Simulation summary

Nb6PtAl in Pm-3 was studied in DFT (r2SCAN), where its bandwidth of hyperbolic dispersion equals 0.00 eV, its CIE 1976 a,b chroma equals 2, its color coordinate L* equals 84, its a* (CIE 1976 L*a*b*) equals 1, its CIE b* equals 1 and its smallest principal plasma frequency ħω_p equals 3.22 eV.

Within DFT (r2SCAN), orthorhombic LiMgGa in Cmcm is found to have a bandwidth of hyperbolic dispersion of 0.00 eV, a CIE 1976 a,b chroma of 8, a color coordinate L* of 82, an a* (CIE 1976 L*a*b*) of 1, a CIE b* of -8 and a smallest principal plasma frequency ħω_p of 6.11 eV.

Within DFT (r2SCAN), ullmannite nickel antimony sulfide is found to have a bandwidth of hyperbolic dispersion of 0.00 eV, a color coordinate L* of 72, a CIE b* of -6, a smallest principal plasma frequency ħω_p of 2.47 eV and a visible light transmittance of a film 200 nm thick of 0.0 %.

cubic yttrium hexaboride (YB6) in Pm-3m was studied in DFT (r2SCAN), where its bandwidth of hyperbolic dispersion equals 0.00 eV, its smallest principal plasma frequency ħω_p equals 5.88 eV and its plasmonic figure of merit −ε′/ε″ at 532 nm equals 0.00.

rhombohedral Ba2Rh3Ir in R-3m was studied in DFT (r2SCAN), where its bandwidth of hyperbolic dispersion equals 0.00 eV, its CIE 1976 a,b chroma equals 13, its color coordinate L* equals 81, its a* (CIE 1976 L*a*b*) equals -2, its CIE b* equals 12 and its smallest principal plasma frequency ħω_p equals 3.72 eV.

Within DFT (r2SCAN), tetragonal SrCu2Ge2 in I4/mmm is found to have a bandwidth of hyperbolic dispersion of 0.00 eV, a CIE 1976 a,b chroma of 6, a color coordinate L* of 68, an a* (CIE 1976 L*a*b*) of -2, a CIE b* of -6 and a smallest principal plasma frequency ħω_p of 5.34 eV.

Within DFT (r2SCAN), cubic Nb4C3 in Pm-3m is found to have a bandwidth of hyperbolic dispersion of 0.00 eV, a CIE 1976 a,b chroma of 5, a color coordinate L* of 74, an a* (CIE 1976 L*a*b*) of 0.00, a CIE b* of -5 and a smallest principal plasma frequency ħω_p of 4.28 eV.

orthorhombic Li2ZnGe3 in Pmn21 was studied in DFT (r2SCAN), where its bandwidth of hyperbolic dispersion equals 0.00 eV, its CIE 1976 a,b chroma equals 3, its color coordinate L* equals 78, its a* (CIE 1976 L*a*b*) equals -1, its CIE b* equals -3 and its smallest principal plasma frequency ħω_p equals 1.25 eV.